formula  symmetry  method  result
cubic intermetallic MnPdCuGa  #216  r2SCAN meta-GGA  ε2^inter(3 eV) 9.2; ε2^inter(5 eV) 8.3
hexagonal intermetallic PaPtCu  #194  r2SCAN meta-GGA  ε2^inter(3 eV) 21; ε2^inter(5 eV) 11
tetragonal intermetallic La₂Rh₅Cu₂In  #127  r2SCAN meta-GGA  ε2^inter(3 eV) 14; ε2^inter(5 eV) 9.6
ZrPt7Si2  I4/mmm  r2SCAN meta-GGA  ε2^inter(0.5 eV) 19; ε2^inter(0.75 eV) 27; ε2^inter(1 eV) 28; ε2^inter(1.25 eV) 19; ε2^inter(1.5 eV) 21; ε2^inter(2 eV) 31
orthorhombic intermetallic Sr₃In₂Ga₃  #63  r2SCAN meta-GGA  ε2^inter(3 eV) 14; ε2^inter(5 eV) 4.1
Co3Se4  C2/m  r2SCAN meta-GGA  ε2^inter(0.5 eV) 27; ε2^inter(0.75 eV) 31; ε2^inter(1 eV) 27; ε2^inter(1.25 eV) 23; ε2^inter(1.5 eV) 23; ε2^inter(2 eV) 18
hexagonal intermetallic HfZrPd₄Al₂  #187  r2SCAN meta-GGA  ε2^inter(3 eV) 16; ε2^inter(5 eV) 8.2
tetragonal intermetallic Ni₅Zn₂Al  #139  r2SCAN meta-GGA  ε2^inter(0.5 eV) 70; ε2^inter(0.75 eV) 48; ε2^inter(1 eV) 49; ε2^inter(1.25 eV) 46; ε2^inter(1.5 eV) 30; ε2^inter(2 eV) 15